1. an In dangling bond (backed by two P and one O) near the interface of HfO2 on In-terminated InP(001), 0.9 Å into the InP from interface 2, the lower cation-terminated (001) face of InP against HfO2, total charge +1, reaction: In-H → bare In + H in a nearby bond: r2SCAN (remark: one path at one site in one model; the products have a lower arrangement; not checked against measurements) energy of the final state relative to the neutral passivated site alone and a hole at the valence edge of InP -0.04 eV